{"formula": "SiO2(101) (α-cristobalite) with 4.9 Cl nm⁻²", "case": "etch step (*O)3SiCl + H2O(g) → (*O)3Si(OH) + HCl(g) (H2O replacing Cl), in-plane supercell area: 1.63 nm2", "xc": "transition-state theory on rev-vdW-DF2//r²SCAN+rVV10", "remark": "r2SCAN+rVV10 missed its lab check on barriers; a higher saddle may lie on the way", "log10 of the rate of crossing the barrier in s⁻¹ (from the gas at 1 Torr, per free site, 25 °C)": -8.0, "log10 of the rate of crossing the barrier in s⁻¹ (from the gas at 1 Torr, per free site, 250 °C)": -3.7, "log10 of the rate of crossing the barrier in s⁻¹ (from the gas at 1 Torr, per free site, 600 °C)": -1.3, "log10 of the rate constant of crossing the barrier in s⁻¹ (from the adsorbed state, 25 °C)": -0.9}
{"formula": "(111)-oriented silicon in which every top surface atom carries one H atom", "case": "etch step (*Si)GeBr3 + H2O(g) → *SiH + GeBr3(OH)(g) (H2O breaking the last Ge-Si back bond), lateral cell size: 1.15 nm²", "xc": "transition-state theory on HSE06-D3(BJ)//r²SCAN+rVV10", "remark": "r2SCAN+rVV10 missed its lab check on barriers", "log10 of the rate of crossing the barrier in s⁻¹ (from the gas at 1 Torr, per free site, 25 °C)": -35.4, "log10 of the rate of crossing the barrier in s⁻¹ (from the gas at 1 Torr, per free site, 250 °C)": -19.1, "log10 of the rate of crossing the barrier in s⁻¹ (from the gas at 1 Torr, per free site, 600 °C)": -10.3, "log10 of the rate constant of crossing the barrier in s⁻¹ (from the adsorbed state, 25 °C)": -29.8, "log10 of the rate constant of crossing the barrier in s⁻¹ (from the adsorbed state, 250 °C)": -12.3}